First-principles data

* T-phase (P42/nmc) ZrO2 (101) film with 6 layers of metal ions and vacuum on both sides, indexed on a 3.6 × 3.6 × 5.2 Å cell, with 2 H2O taken up on each face, doped with 2 N for O and 1 O vacancy per 45 Å² cell, dopants in the second cation layer: LDA on r²SCAN+rVV10 geometries (remark: not checked against measurements; includes a lasting rearrangement of the host) solution energy (taking up NH3 and giving off H2O) 2.365 eV per N
* substrate-free film of 6 cation layers cut parallel to (10-10) from a wurtzite-type ZnO crystal (P63mc), 2×1 cell, bare, doped with 2 N for O and 1 O vacancy per 34 Å² cell, dopants in the middle layers: r²SCAN+rVV10 (remark: not checked against measurements; unsure, as the film's gap is nearly or fully closed in r2SCAN+rVV10) solution energy (taking up NH3 and giving off H2O) 3.038 eV per N, magnitude of the change on doping in the vacuum-level step 0.99 eV